First-principles data

With hybrid DFT (HSE06), we obtain for niobium tin carbide MAX phase (r2SCAN-optimized geometry) a (ρ₀λ)_a, constant mean free path of 10.0 ×10⁻¹⁶ Ω m², a ρ₀λ product along c (constant mean free path approximation) of 18.4 ×10⁻¹⁶ Ω m² and a ρλ product (constant mean free path, from the direction-averaged conductivity) of 11.8 ×10⁻¹⁶ Ω m².

Calculations on oxygen vacancy (V_O) close to the interface between amorphous Al2O3 and amorphous SiO2 (a-Al2O3 side, 5.2 Å from interface 1, site with 4 Al nearest neighbors) with DFT (r2SCAN) (remark: one site in one model; shallow levels aren't counted; a nearby site is lower; a lower state of another sort isn't counted; includes a wider rearrangement of the stack; a lower structure may be missing) yield a stable defect charge at E_F − E_V = 0, with E_V that of a-Al2O3 of 2 e and a stable charge state with the Fermi level at the conduction band minimum of a-Al2O3 of -2 e.

Calculations on the reaction Zn(C2H5)(hfac)* → Zn(hfac)* + C2H5* on Ir(111) (hfac: hexafluoroacetylacetonate) with RPBE//rev-vdW-DF2 (remark: this method puts whole depositions too far uphill) yield a reaction energy relative to isolated adsorbed species, without coadsorbate interactions of -0.38 eV.

Calculations on the point defect Ta_Mo in molybdenum with RPBE (remark: the same calculation in PBEsol missed its lab check) yield a one third of the trace of the isotropic elastic dipole tensor, Tr(P)/3 (positive if the defect expands the lattice) of 3.5 eV.

With ωB97M-V//ωB97X-D3(BJ), we obtain for gaseous LaH2(OH) (name: dihydrido(hydroxo)lanthanum) (remark: not checked against measurements) an ionization energy without geometry relaxation of 8.67 eV, an adiabatic IP (cation undergoes rearrangement) of 6.24 eV, an electron affinity at the fixed neutral geometry of 0.46 eV, an adiabatic electron affinity (AEA) of 0.53 eV and a first VDE of the corresponding monoanion of 0.63 eV.

Calculations on the initial complex formed between Co(CO)2(NO) and HI in the gas phase before the oxidative-addition step that yields CoHI(CO)2(NO) (singlet state) with r²SCAN-D4//ωB97X-D3(BJ) (remark: not checked against measurements; spin-contaminated) yield a H(298 K) − ΣH(free reactants, 298 K) of -68.0 kJ/mol.

Calculations on an In atom (bonded to 6 O; 3.39 Å from the defect) at interstitial H (charge -1; as H on metal; nearest metals Ga at 1.7 Å, In at 1.9 Å, Zn at 2.7 Å, In at 3.1 Å and Zn at 3.2 Å) in amorphous In-Ga-Zn-O (In:Ga:Zn = 1:1:2) with LAK on r²SCAN geometries (remark: such values missed their lab check, which had only other elements; a learned potential made the glass; usually not the lowest form at this charge; the sign means little, as η is near 1) yield a ¹¹⁵In NQCC (C_Q) of -251 MHz.

With r²SCAN+rVV10, we obtain for Pca2₁ HfO2 with 6.25% Al on cation sites, compensated by vacancies on 1.56% of O sites (-2% biaxially strained (001) film, disorder represented by a single Hf30Al2O63 SQS, concerted polarization flip along the tetragonal pathway) (remark: not checked against measurements) a ferroelectric switching barrier of 73.1 meV per formula unit, a relative energy of the reversed state (initial state = 0, dopants not redistributed) of 39.7 meV per formula unit and a spontaneous polarisation along c, taken as half the switched charge of 52.0 μC cm⁻².

With transition-state theory on HSE06-D3(BJ)//r²SCAN+rVV10, we obtain for HfCl4 adsorbed on AlN(0001) with 75% of the surface Al atoms bearing NH2 and 25% bearing NH3 (A = 1.00 nm² per cell) (remark: not checked against measurements; the polar slab has an unscreened field) a molecular desorption activation energy from the local Arrhenius slope at 250 °C of 1.85 eV, a log10 of the molecular desorption rate constant in s⁻¹ at 150 °C of -3.2, a log10 of the molecular desorption rate constant in s⁻¹ at 250 °C of 1.0, a log10 of the molecular desorption rate constant in s⁻¹ at 350 °C of 3.9 and a log10 of the molecular desorption rate constant in s⁻¹ at 450 °C of 5.9.

Calculations on the point defect Ag_Ga in IGZO (space group P2/m, monoclinic) (ordered cations, spin moment of 1 μB in the -1 charge state and 0 μB in the -2 charge state) with DFT (r2SCAN) (remark: one charge would lose its carrier to a band; such values missed their lab check) yield a lattice relaxation energy in charge state -1, starting from the relaxed structure of charge state -2 of 1.04 eV, a S_HR in charge state -1, from the geometry of charge state -2 of 31, a ħΩ (charge -1, -1/-2 configuration coordinate) of 29 meV, a lattice relaxation energy in charge state -2, starting from the relaxed structure of charge state -1 of 0.92 eV, a S_HR in charge state -2, from the geometry of charge state -1 of 35 and a ħΩ (charge -2, -1/-2 configuration coordinate) of 21 meV.

With r²SCAN+rVV10, we obtain for the reaction HfCp(NMe2)3 → C11H22HfN3* + H* (by C-H scission; HfCp(NMe2)3 = (cyclopentadienyl)tris(dimethylamido)hafnium) at a full inhibitor layer of methanesulfonic acid (bound by MeSO3H → CH3SO3* + ½ H2; 6.1 per nm²), less one molecule per cell, on bare W(110) (1.48 nm² cell) (remark: the inhibitors move aside, over an unknown barrier) a reacting C···H separation at the transition state of 1.56 Å, a reacting H···W separation at the transition state of 3.59 Å and a reacting C···W separation at the transition state of 2.21 Å.

With r²SCAN+rVV10, we obtain for the reaction Ti-O + NH3 → Ti-NH2 + H-O of one molecule with one Ti-O bond in non-crystalline TiO2 (initial state with the molecule next to one representative site: d(Ti–O) = 1.82 Å, ∠Ti–O–Ti = 146°, attacked Ti neighbors 5 O, leaving O neighbors 2 Ti) (remark: a learned potential made the glass; other bonds change too) an internuclear distance r between the attacked titanium and the leaving oxygen of 1.85 Å, a distance from the molecule-derived N to the attacked Ti site of 2.13 Å, an internuclear distance r from the transferred H to the N of the attacking molecule of 1.02 Å and a leaving O–transferred H separation of 2.55 Å.

With r²SCAN on HSE06 geometries, we obtain for Ga on Hf's site in HfZrO4 (space group Pc) (polar orthorhombic phase, Hf and Zr in alternate (001) planes, charge 0, spin 1/2, about C1 symmetry, nucleus: Hf with 7 O at 2.02 to 2.36 Å, 2.36 Å from the atom with the most spin) (remark: a lower, rearranged state exists) a site spin magnetisation (Voronoi-cell integration) of -0.010 electrons.

With r²SCAN on r²SCAN+rVV10 geometries, we obtain for a C atom (in C6H20AlN3; bonded to 3 H and N; C-N 1.49 Å; one of 4 alike) of reacted Al(NMe2)3 (turned into C6H20AlN3 (with H2 from the slab, on O)) on a-SiO2 with OH coverage of 4.1 nm⁻² (coverage 0.69 × 10¹⁴ cm⁻²) (remark: one small patch, and a learned potential made the glass; the surface is metastable, as it has a lower form; other products may be lower) a ground-state QTAIM charge of C of 0.33 e, a q_Bader(C) with the core hole (hole charge included) of -0.80 e, a gain in QTAIM electron population of the adsorbate due to the core hole (exaggerates the charge transfer) of 0.06 and a range of initial-state C 1s core-level shifts among like atoms (max − min) of 0.31 eV.

With r²SCAN-D4//ωB97X-D3(BJ), we obtain for the reactant complex of the gas-phase oxidative addition Rh(C2H4)Cp + H2O → RhH(C2H4)Cp(OH) (singlet state) (remark: not checked against measurements) a H(298 K) − ΣH(free reactants, 298 K) of -63.4 kJ/mol.

With DD-PBE0 on HSE06 geometries, we obtain for the point defect Zr_i in silicon (charge 0, spin 1, about C3v symmetry, nucleus: Si with 4 Si at 2.33 to 2.49 Å and 1 Zr at 2.82 Å, 2.82 Å from the atom with the most spin, mean of 3 alike) (remark: the ground state is unsure; not fully relaxed; the isotropic part lacks core polarization) an isotropic hyperfine constant a(²⁹Si) of 2.20 MHz and a b(²⁹Si) (A∥ = a + 2b) of -2.01 MHz.

Calculations on the gas-phase dissociative ionization e⁻ + NbF5(C2H4) → NbF4(C2H4) + F⁺ + 2 e⁻ with r²SCAN-D4//ωB97X-D3(BJ) (remark: not checked against measurements) yield a reaction threshold energy from thermochemistry at 0 K of 22.72 eV.

With DFT (r2SCAN), we obtain for substitutional Co on Al sites at the Σ3 (112)[1-10] STGB in CsCl-structured NiAl (number of solute atoms per unit GB area = 4.98 nm⁻²) (remark: the solute changed the boundary's structure; the functionals differ on the solute's moment) a magnetic moment at the Co solute site of 1.53 Bohr magnetons.

Calculations on the gas-phase reaction CH3C(CH3)NH → CH3CNH + CH3 with rev-vdW-DF2//PBE0-D3(BJ) yield a molar enthalpy of reaction at 298 K of 357.5 kJ/mol.

With ωB97X-D3(BJ), we obtain for gaseous In(CH2tBu)Cl2⁻ (doublet, anion of: dichloro(neopentyl)indium) a central atom–ligand distance d(In–C) of 2.215 Å, a central atom–ligand distance d(In–Cl) of 2.472 Å, a smallest ∠(C–In–Cl) of 103 deg, a maximum bond angle θ(C-In-Cl) of 112 deg and a ∠Cl–In–Cl of 104 deg.

Calculations on the point defect O_i in monoclinic hafnium dioxide (total spin moment of 1 μB in the -1 charge state and 0 μB in the -2 charge state) with hybrid DFT (HSE06) (remark: one charge is never the lowest (negative U); such energies were too low in their lab check) yield a vertical emission energy for recombination of a conduction band electron with the defect in charge state -1 of 1.69 eV and a vertical photoionization energy for electron emission from charge state -2 of 5.16 eV.

Calculations on the gas-phase electron-impact dissociative ionization BH3(NH3) + e⁻ → H⁺ + BH2(NH3) + 2e⁻ with PBE0-D3(BJ)//ωB97X-D3(BJ) (remark: not checked against measurements) yield a reaction threshold energy from thermochemistry at 0 K of 17.79 eV.

With PBEsol on rescaled r²SCAN geometries, we obtain for a free-standing 0.44 nm diameter [100] nanowire of niobium arsenide (space group I41md, tetragonal) (NbAs2 per period, 3 atoms in total) a maximum magnetic moment per atomic site of 0.83 Bohr magnetons, a minimum local magnetic moment (negative if antiparallel to the largest) of -0.06 Bohr magnetons and a summed site magnetic moments Σm_i per 3-atom cell of 0.71 Bohr magnetons.

With transition-state theory with Eckart tunneling on ωB97M-V//ωB97X-D3(BJ), we obtain for the reaction SiCl(CH3)3(g) + SiH4(g) → CH3SiCl(CH3)SiH3(g) + CH4(g) (remark: not checked against measurements) a log₁₀ of the second-order rate constant (cm³ molecule⁻¹ s⁻¹) in the infinite-pressure limit at 100 °C of -57.2, a log₁₀ of the second-order rate constant (cm³ molecule⁻¹ s⁻¹) in the infinite-pressure limit at 200 °C of -48.0, a log₁₀ of the second-order rate constant (cm³ molecule⁻¹ s⁻¹) in the infinite-pressure limit at 300 °C of -42.0 and a log₁₀ of the second-order rate constant (cm³ molecule⁻¹ s⁻¹) in the infinite-pressure limit at 400 °C of -37.6.